First-principles data

DFT-HSE06 gives Sn_S substitutional impurity in free-standing monolayer SnS with a puckered honeycomb lattice (remark: not checked against measurements) a formation energy when neutral (from α-Sn and α-S) of 2.66 eV, a formation energy at q = 0 under tin-rich conditions of 1.84 eV and a formation energy at q = 0 under sulfur-rich conditions of 3.48 eV.